Computed values

1. Mg2PdSn2 [C2/m]: r²SCAN mean net atomic charge of Mg from Bader analysis 1.55 e, mean net atomic charge of Pd from Bader analysis -1.70 e, mean net atomic charge of Sn from Bader analysis -0.70 e
2. LiAcMgSe3 [No. 11]: r²SCAN mean net atomic charge of Li from Bader analysis 0.87 e, mean net atomic charge of Mg from Bader analysis 1.68 e, mean net atomic charge of Ac from Bader analysis 2.02 e, mean net atomic charge of Se from Bader analysis -1.52 e
3. La2Rh2H5 [No. 74]: r²SCAN mean net atomic charge of La from Bader analysis 1.63 e, mean net atomic charge of Rh from Bader analysis -0.66 e, mean net atomic charge of H from Bader analysis -0.39 e
4. ScZr2 [No. 15]: r²SCAN mean net atomic charge of Sc from Bader analysis 1.12 e, mean net atomic charge of Zr from Bader analysis -0.56 e
5. ZnRu2(NH3)6Br7 [No. 11]: r2SCAN+rVV10 mean net atomic charge of Zn from Bader analysis 1.02 e, mean net atomic charge of Ru from Bader analysis 1.01 e, mean net atomic charge of N from Bader analysis -1.11 e, mean net atomic charge of H from Bader analysis 0.43 e, mean net atomic charge of Br from Bader analysis -0.58 e
6. SrMn6O11 [No. 36]: r2SCAN+U mean net atomic charge of Sr from Bader analysis 1.66 e, mean net atomic charge of Mn from Bader analysis 1.88 e, mean net atomic charge of O from Bader analysis -1.17 e
7. RbAgZrSeS2 [No. 11]: r2SCAN+rVV10 mean net atomic charge of Rb from Bader analysis 0.82 e, mean net atomic charge of Ag from Bader analysis 0.20 e, mean net atomic charge of Zr from Bader analysis 2.15 e, mean net atomic charge of Se from Bader analysis -0.85 e, mean net atomic charge of S from Bader analysis -1.16 e
8. BaB4O7 [Pnma]: r²SCAN mean net atomic charge of Ba from Bader analysis 1.66 e, mean net atomic charge of B from Bader analysis 2.44 e, mean net atomic charge of O from Bader analysis -1.63 e
9. BaHgSnS4 [Pnn2]: r2SCAN+rVV10 mean net atomic charge of Ba from Bader analysis 1.54 e, mean net atomic charge of Hg from Bader analysis 0.58 e, mean net atomic charge of Sn from Bader analysis 1.59 e, mean net atomic charge of S from Bader analysis -0.93 e
10. Ti5Pd6Cu [No. 71]: r²SCAN mean net atomic charge of Ti from Bader analysis 1.32 e, mean net atomic charge of Pd from Bader analysis -1.08 e, mean net atomic charge of Cu from Bader analysis -0.10 e
11. In12Bi3Sb [No. 123]: r2SCAN+rVV10 mean net atomic charge of In from Bader analysis 0.12 e, mean net atomic charge of Bi from Bader analysis -0.29 e, mean net atomic charge of Sb from Bader analysis -0.52 e
12. La4Rh [No. 6]: r²SCAN mean net atomic charge of La from Bader analysis 0.49 e, mean net atomic charge of Rh from Bader analysis -1.95 e
13. Rb2Zn2Si8O19 [No. 5]: r²SCAN mean net atomic charge of Rb from Bader analysis 0.89 e, mean net atomic charge of Zn from Bader analysis 1.36 e, mean net atomic charge of Si from Bader analysis 3.35 e, mean net atomic charge of O from Bader analysis -1.65 e
14. Ca4Pt3Au [No. 123]: r²SCAN mean net atomic charge of Ca from Bader analysis 1.38 e, mean net atomic charge of Pt from Bader analysis -1.47 e, mean net atomic charge of Au from Bader analysis -1.11 e
15. PtAsP [No. 14]: r²SCAN mean net atomic charge of Pt from Bader analysis -0.26 e, mean net atomic charge of As from Bader analysis 0.19 e, mean net atomic charge of P from Bader analysis 0.06 e
16. PbFeMo2O8 [C2/m]: r2SCAN+U mean net atomic charge of Pb from Bader analysis 1.55 e, mean net atomic charge of Fe from Bader analysis 1.60 e, mean net atomic charge of Mo from Bader analysis 2.75 e, mean net atomic charge of O from Bader analysis -1.08 e